DFT results

With PBEsol, we obtain for Ta<sub>3</sub>B<sub>2</sub>C<sub>2</sub> (P-6m2) a bulk modulus of 332 GPa.
With r2SCAN, we obtain for Tm6Ta5C11 (C2/m) a density of 12.00 g/cm³, an energy above competing phases of 30 meV/atom and a states at Fermi level of 0.18 per eV per atom.
Calculations on the (10-10) surface plane of AlSb<sub>3</sub> (P6<sub>3</sub>mc) with r²SCAN+rVV10 yield a surface energy of 0.21 J/m².
With r2SCAN, we obtain for a neutral Cu vacancy (V<sub>Cu</sub>) in ScZr<sub>4</sub>Ir<sub>2</sub>Cu<sub>3</sub>Sn<sub>5</sub> (C2) (under copper-rich conditions) a formation energy of 1.59 eV.